Computed values

LDA gives orthorhombic FeRuPd₂Ni₄B₄ [Amm2] a density of states within about 0.4 eV of the Fermi energy of 0.770 states/eV per atom, a spin polarisation in the vicinity of the Fermi level of -12.73 % and a maximum spin magnetic moment on a single atom of 2.154 Bohr magnetons.